First-principles data

Task: estimate the r2SCAN result for Ti$_8$C$_3$N$_4$ [R-3m, No. 166].
Answer: B$_0$ 255 GPa

Task: estimate the r2SCAN result for La$_6$Ga$_{11}$TaO$_{28}$ [C2, No. 5].
Answer: B$_0$ 138 GPa

Q: What does r2SCAN give for Mg4ZnSe5 [Cmc21]?
A: The B$_0$ is 52 GPa.

Task: estimate the r2SCAN result for pre-perovskite PbTiO3 [I4/m].
Answer: B$_0$ 68 GPa
In experiments on PbTiO3 (tetragonal perovskite, P4mm), the bulk modulus is 88 GPa (single crystal, Brillouin light scattering).

Task: estimate the r²SCAN+rVV10 result for LiMgAlH6 [P321].
Answer: B$_0$ 48 GPa

Q: What does r2SCAN give for Gd2S3-type Sc$_2$O$_3$ (nonmagnetic calculation)?
A: The B$_0$ is 180 GPa.
As measured, Sc2O3 (Ia-3) has a bulk modulus of 154 GPa.

Q: What does PBEsol give for Ti$_2$ZnGe$_3$ [Amm2, No. 38]?
A: The B$_0$ is 122 GPa.

Task: estimate the r²SCAN+rVV10 result for Cd$_5$Se$_4$S [P3m1, No. 156].
Answer: B$_0$ 55 GPa

Task: estimate the PBEsol result for YMoC$_2$ [Pnma, No. 62].
Answer: B$_0$ 213 GPa

Task: estimate the r2SCAN result for ZnAl4As4S [R3m].
Answer: B$_0$ 75 GPa

Task: estimate the r2SCAN result for ScRh$_3$B [Pm-3m, No. 221].
Answer: B$_0$ 214 GPa

Q: What does r2SCAN give for ScAl3N4 [Amm2]?
A: The B$_0$ is 188 GPa.

Task: estimate the r2SCAN result for CaMnSi [P4/nmm, No. 129].
Answer: B$_0$ 58 GPa

Task: estimate the r2SCAN result for Mg$_5$Cd$_2$In$_5$ [C2/m, No. 12].
Answer: B$_0$ 47 GPa

Q: What does r2SCAN give for Ni$_3$Zn [Pm-3m, No. 221]?
A: The B$_0$ is 193 GPa.

Task: estimate the r²SCAN+rVV10 result for Sr$_3$AlAs$_3$ [Cmce, No. 64].
Answer: B$_0$ 48 GPa

Task: estimate the r2SCAN result for CaLaGe3 [Fmmm].
Answer: B$_0$ 51 GPa

Task: estimate the r2SCAN result for chalcopyrite AgInSe2 [I-42d].
Answer: B$_0$ 51 GPa
Experiment gives AgInSe2 (I-42d) a bulk modulus of 42 GPa (chalcopyrite).

Task: estimate the r2SCAN result for spinel MnCr$_2$S$_4$.
Answer: B$_0$ 88 GPa

Task: estimate the r2SCAN result for Sc$_2$SiS [Cmcm, No. 63].
Answer: B$_0$ 104 GPa

Task: estimate the r2SCAN result for Sr$_2$TaN$_3$ [C2/c, No. 15].
Answer: B$_0$ 76 GPa

Task: estimate the r²SCAN+rVV10 result for Th2Cu2Sn [Cmmm].
Answer: B$_0$ 92 GPa

Task: estimate the r2SCAN result for CdAsP [I2$_1$2$_1$2$_1$, No. 24].
Answer: B$_0$ 48 GPa

Q: What does r2SCAN give for NaBC$_4$N$_4$ [Fd-3m, No. 227]?
A: The B$_0$ is 21 GPa.